Simulation summary

When A15 Cr3Pt (Pm-3n) (at 2.5 GPa) is calculated with MN15-L, the mean density of states in a window of roughly ±0.2 eV centred on E_F is 1.324 states/eV per atom.
We ran HSE on TiNiPtAl (F-43m) and found that its mean density of states in a window of roughly ±0.2 eV centred on E_F is 0.562 states/eV per atom and its mean carrier speed at the Fermi energy is 4.084 10⁵ m/s.
When BaCuZn₃ (Pm-3m) is calculated with LAK, the mean density of states in a window of roughly ±0.2 eV centred on E_F is 0.557 states/eV per atom.
When BaZnSb₂ (P4/nmm) (+1.6% biaxial strain in the (001) plane) is calculated with rev-vdW-DF2 (remark: doubtful), the mean density of states in a window of roughly ±0.2 eV centred on E_F is 0.174 states/eV per atom.
We ran r²SCAN on MoRu2Ni (P4/mmm) (+1.6% uniaxial strain along [100], other dimensions held) and found that its mean density of states in a window of roughly ±0.2 eV centred on E_F is 0.632 states/eV per atom, its mean carrier speed at the Fermi energy is 4.781 10⁵ m/s, its energy difference ΔE with respect to the unstrained lattice is 4.477 meV per atom and its uniaxial tensile stress (negative in compression) is 6.977 GPa.
When Hf4Pt3Ag (Pm) is calculated with HSE, the mean density of states in a window of roughly ±0.2 eV centred on E_F is 0.342 states/eV per atom.
When Ca₂MnBiO₆ (C2/m) (-1.6% uniaxial strain along [010]) is calculated with r²SCAN, the mean density of states in a window of roughly ±0.2 eV centred on E_F is 0.186 states/eV per atom, the spin polarisation in the vicinity of the Fermi level is 4.76 %, the largest atomic spin magnetic moment is 2.920 μ_B, the energy difference ΔE with respect to the unstrained lattice is 2.097 meV per atom and the uniaxial tensile stress (negative in compression) is -3.149 GPa.
We ran mBEEF on NpTe₂ (P4/nmm) and found that its mean density of states in a window of roughly ±0.2 eV centred on E_F is 1.444 states/eV per atom, its spin polarisation in the vicinity of the Fermi level is 90.04 % and its largest atomic spin magnetic moment is 4.023 μ_B.
We ran rVV10 on V₂Mn₃Al (Cmmm) (remark: doubtful) and found that its mean density of states in a window of roughly ±0.2 eV centred on E_F is 0.624 states/eV per atom, its spin polarisation in the vicinity of the Fermi level is -62.95 % and its largest atomic spin magnetic moment is 1.585 μ_B.
When InGa4P2N2Sb (Cm) is calculated with r²SCAN, the mean density of states in a window of roughly ±0.2 eV centred on E_F is 0.106 states/eV per atom.
When Sc₂Mn₃Ga (R-3m) (at 5 GPa) is calculated with HSE, the mean density of states in a window of roughly ±0.2 eV centred on E_F is 0.466 states/eV per atom.
When A15 V3Ge (Pm-3n) is calculated with DFT-LDA, the mean density of states in a window of roughly ±0.2 eV centred on E_F is 1.558 states/eV per atom.
When TiCu₅ (F-43m) (+1% uniaxial strain along [110]) is calculated with BEEF-vdW, the mean density of states in a window of roughly ±0.2 eV centred on E_F is 0.713 states/eV per atom, the energy difference ΔE with respect to the unstrained lattice is 0.600 meV per atom and the uniaxial tensile stress (negative in compression) is 1.543 GPa.
We ran r2SCAN+D3(BJ) on Ag2S3 (R-3m) and found that its mean density of states in a window of roughly ±0.2 eV centred on E_F is 0.442 states/eV per atom.
We ran DFT-LDA on BaAu₅ (P6/mmm) and found that its mean density of states in a window of roughly ±0.2 eV centred on E_F is 0.475 states/eV per atom.
When TiSe2 (P63mc) (+1.6% biaxial strain in the (0001) plane) is calculated with r2SCAN+D3(BJ), the mean density of states in a window of roughly ±0.2 eV centred on E_F is 0.237 states/eV per atom, the energy difference ΔE with respect to the unstrained lattice is 4.630 meV per atom and the average in-plane stress (tensile positive) is 2.117 GPa.